First-principles data

| compound | space group | system | functional | result | measured |
|---|---|---|---|---|---|
| ordered InTe₀.₅Se₀.₅ | R3m | - | r2SCAN | clamped-ion permittivity ε∞ computed with the r2SCAN functional 8.19 | - |
| HgCd₂S₃ | Cc | - | r²SCAN+rVV10 | incompressibility 63 GPa | - |
| sodium chromium pyrophosphate (NaCrP₂O₇) | C2 | - | r²SCAN+U | average volume per atom 10.8 Å3/atom | - |
| Cd2Zn2Te3Se | C2 | - | phonons at Γ and the response to a field (r²SCAN+rVV10) | DC dielectric constant specified in the AMSET settings 10.5; effective polar optical phonon energy ħω_po 23 meV | - |
| Li₂SnSe₃ | Cc | - | r²SCAN's bands fitted to HSE06's (with spin-orbit coupling) | electronic band gap used (HSE06 hybrid functional, spin-orbit effects included) 2.09 eV | - |
| Hf₅BSb₃ | P6₃/mcm | - | the Boltzmann equation for a metal (on r²SCAN's electron-phonon coupling, with PBEsol's spin-orbit correction) | r2SCAN electron mean free path at 300 K, including any spin-orbit correction 8.7 nm; phonon-limited electrical resistivity at 300 K (r2SCAN, including any spin-orbit correction) 53.28 micro-ohm cm; r2SCAN square-wire resistivity ρ (w = 8 nm, T = 300 K, any SOC correction included) 55.9 micro-ohm cm; τ_Drude(300 K) 20.8 fs; ratio of worst-direction to best-direction resistivity in r2SCAN, after any SOC correction 1.98; electrical resistivity due to phonon scattering at 300 K in the direction of highest conductivity (r²SCAN plus any spin-orbit coupling correction) 35.68 micro-ohm cm | - |
| ilmenite-type zinc metatitanate | R3̄ | gap: HSE06, wavelength: 589, thickness: 500 | r²SCAN with independent particles and HSE06's gap | variation of the optical absorption onset with polarisation 0.10 eV; absorption coefficient at 589 nm 0.00 per μm; maximum theoretical power conversion efficiency (PCE) of a solar absorber layer 500 nm thick 0.0 %; IPA optical dielectric constant 4.81; Abbe number 26.5 | - |
| In₂Ti₂O₇ | C2/m | - | r²SCANh | E_form -2.65 eV/atom | - |
| Cr₂TiO₈ | Pnnm | temperature: 300 | Boltzmann equation in PET-MAD, on a structure that the potential relaxed and DFT didn't | ratio of coherences' conductivity κC to total lattice thermal conductivity at 300 K (Boltzmann equation, machine-learned force field) 39.42 %; MLIP-BTE ratio of four-phonon to total scattering for heat-conducting modes at T = 300 K 22.7 %; phonon mean-free-path at a normalised accumulated thermal conductivity of 0.5 at 300 K (Peierls–Boltzmann equation, ML interatomic potential) 1.9 nm; lattice thermal conductivity along the a axis at 300 K from the Boltzmann transport equation with a machine learning interatomic potential 1.09 W/m-K; κph,b (300 K, MLIP + BTE) 1.48 W/m-K; lattice thermal conductivity along the c axis at 300 K (BTE, MLIP) 2.01 W/m-K | - |
| InSb₃Se₆ | P2₁/m | - | phonons at Γ and the response to a field (r²SCAN+rVV10) | DC dielectric constant specified in the AMSET settings 35.1; effective polar optical phonon energy ħω_po 15 meV | - |
| Zn₂VO₄ | P4₁22 | - | r²SCAN with the gap of HSE06, with independent particles | extinction coefficient k of the film at 193 nm 0.63; 193 nm refractive index (RI) of the film 2.28 | - |
| Ba₂CuSn₃ | Fmmm | (111) face | r²SCAN+rVV10 | work function Φ 3.16 eV | - |
| Sr₃LaNb₃O₁₂ | R3 | - | DD-r²SCANH with spin-orbit coupling | DD-r²SCANH Eg(min. direct) − Eg(fundamental) 0.15 eV | - |
| chalcopyrite copper indium sulfide | - | temperature: 300 | r²SCAN+rVV10 | maximum directional lattice thermal conductivity at 300 K from the Boltzmann transport equation with r2SCAN 10.58 W/m-K; isotopically pure average lattice thermal conductivity at 300 K (r2SCAN, BTE) 9.96 W/m-K; relative weight of four-phonon processes in the scattering of heat-conducting phonons at 300 K (r2SCAN Boltzmann transport) 22.1 %; phonon mean free path at which the normalized cumulative κL reaches 0.5 (BTE with r2SCAN, T = 300 K) 169.0 nm; κ_lat along the a axis at 300 K from the phonon Boltzmann equation in r2SCAN 9.59 W/m-K; lattice thermal conductivity along the b axis at 300 K (BTE, r2SCAN) 9.59 W/m-K | thermal conductivity = 0.037 W/(cm K) (chalcopyrite) |
| Mn₃CoB₄ | Pm | - | r2SCAN | net magnetic moment μ 0.84 μ_B/atom | - |
| barium metal (Ba) | Im3̄m | - | r2SCAN | net magnetic moment μ 0.00 μ_B/atom | - |
| AsTeSe₂ | P1 | - | DD-RSH-CAM with spin-orbit coupling | calculated band gap Eg 3.46 eV | - |
| Mg2Ni3Zn | P63/mmc | - | r²SCAN, from the optical spectrum | intraband plasma frequency 4.22 eV | - |
| Nb2C | P-3m1 | (0001) surface | r2SCAN | work function Φ 4.62 eV | - |
| K₃Se₅ | P1 | - | r2SCAN | mass per unit volume 3.19 g/cm^3; decomposition energy ΔEd (compound minus competing phases) 51 meV/atom; cohesive energy (E_coh) 2.75 eV/atom | - |
| SnSb₄Se₅S₂ | P3̄m1 | - | r²SCAN+rVV10 | net magnetic moment μ 0.00 μ_B/atom | - |
| LaCrTeO₆ | P3̄1c | - | r²SCAN+DMFT at 600 K with no U on the anions, paramagnetic, at long wavelengths | static electronic refractive index (DFT+DMFT) 2.078 | - |
| CaAl₂Se₂S₂ | R3̄m | - | HSE06 | calculated smallest valence-to-conduction band separation at the same k-point 2.80 eV | - |
| Sc₂SbTe | P4/mmm | - | r²SCAN+rVV10 | net magnetic moment μ 0.00 μ_B/atom | - |
| MgPtF₆ | R3̄ | - | r2SCAN | shear modulus 30 GPa; tensile modulus 71 GPa | - |
| PbCr₂SeO₈ | Cmmm | - | r²SCAN+U | shear modulus 99 GPa; tensile modulus 254 GPa | - |
| Co₃(C₂O₄)(SeO₃)₂ | C2/m | - | r²SCAN+rVV10 | E_form -1.11 eV/atom | - |
| LiNi4O8 | C2/m | - | r²SCAN+U | shear modulus 46 GPa; tensile modulus 115 GPa | - |
| Li₁₀BaMg₂ | Fmmm | (110) face | r2SCAN | E_surf 0.47 J/m² | - |
| CsCl-type AgZn | - | (210) face | r2SCAN | E_surf 1.11 J/m² | - |
| LaBiO₄ | C2/c | - | r2SCAN | shear modulus 53 GPa; tensile modulus 138 GPa | - |
| Y₅Ir₄Si₁₀ | P4/mbm | - | r2SCAN | mass per unit volume 7.32 g/cm^3; decomposition energy ΔEd (compound minus competing phases) 26 meV/atom; cohesive energy (E_coh) 5.99 eV/atom; electronic density of states at the Fermi level N(EF) 0.36 per eV per atom | - |